With DFT-LDA, we obtain for Al₃NPAs [P3m1, No. 156] (+1.2% uniaxial strain parallel to [0001]) a ΔE vs. the undeformed cell of 1.366 meV atom⁻¹ and a uniaxial stress σ (positive in tension) of 1.960 GPa. With PET-OMat-S (machine-learned potential), we obtain for Ni₂Pd [C2/c, No. 15] (-1.6% equibiaxial strain in (010)) a ΔE vs. the undeformed cell of 6.591 meV atom⁻¹ and an average in-plane stress (σ_xx + σ_yy)/2 (tensile > 0) of -5.293 GPa. With PET-MAD-S 1.6 (machine-learned potential), we obtain for CdPbSSe [P3m1, No. 156] (+1% uniaxial strain parallel to [11-20]) a ΔE vs. the undeformed cell of 0.376 meV atom⁻¹ and a uniaxial stress σ (positive in tension) of 0.503 GPa. Calculations on ScSnGeSbSe5 [P3m1] (-2% biaxial strain in the (0001) plane) with r²SCAN (remark: doubtful: it includes the strain energy of another functional's geometry) yield a ΔE vs. the undeformed cell of -1.976 meV atom⁻¹. With MACE-MPA-0 (machine-learned potential), we obtain for a free-standing 2D crystal of CuSnO₂ (+2.4% in-plane uniaxial strain perpendicular to the shortest lattice vector) a ΔE vs. the undeformed cell of 2.263 meV atom⁻¹ and a uniaxial membrane stress (negative in compression) of 0.802 N/m. With PET-OMAD-S (machine-learned potential), we obtain for Cu₃AgO₂ [Cmce, No. 64] (+2% equibiaxial strain in (001)) a ΔE vs. the undeformed cell of 1.118 meV atom⁻¹ and an average in-plane stress (σ_xx + σ_yy)/2 (tensile > 0) of 0.665 GPa. With PET-OMat-S+D3(BJ) (machine-learned potential), we obtain for Al₂In₂BAs₅ [Cm, No. 8] (-1% equibiaxial strain in (001)) a ΔE vs. the undeformed cell of 1.593 meV atom⁻¹ and an average in-plane stress (σ_xx + σ_yy)/2 (tensile > 0) of -1.147 GPa. Calculations on Ni₃GeSi₂ [P2₁/m, No. 11] (-1% equibiaxial strain in (001)) with PET-OMat-S (machine-learned potential) yield a ΔE vs. the undeformed cell of 1.887 meV atom⁻¹ and an average in-plane stress (σ_xx + σ_yy)/2 (tensile > 0) of -2.489 GPa. With rev-vdW-DF2, we obtain for GeBiSbS4 [R3m] (-1% biaxial strain in the (0001) plane) a ΔE vs. the undeformed cell of 1.533 meV atom⁻¹ and an average in-plane stress (σ_xx + σ_yy)/2 (tensile > 0) of -0.984 GPa. Calculations on HgSnSeTe [Pm, No. 6] (-0.8% equibiaxial strain in (100)) with rVV10 yield a ΔE vs. the undeformed cell of 0.578 meV atom⁻¹ and an average in-plane stress (σ_xx + σ_yy)/2 (tensile > 0) of -0.367 GPa. With PET-OMAD-S (machine-learned potential), we obtain for wurtzite SiGe [P6₃mc, No. 186] (+1.2% uniaxial strain parallel to [11-20]) a ΔE vs. the undeformed cell of 1.041 meV atom⁻¹ and a uniaxial stress σ (positive in tension) of 1.340 GPa. Calculations on marcasite FeS2 [Pnnm] (+1% biaxial strain in the (001) plane) with GGA-PBE yield a ΔE vs. the undeformed cell of 2.748 meV atom⁻¹ and an average in-plane stress (σ_xx + σ_yy)/2 (tensile > 0) of 3.380 GPa.